DFT results

scheelite strontium tungsten oxide in I41/a
functional: PBE
formation energy: -2.67 eV per atom
experimental value: formation enthalpy = -1635 kJ/mol (298 K)

pyrite-type rhodium diselenide
functional: PBE
formation energy: -0.39 eV per atom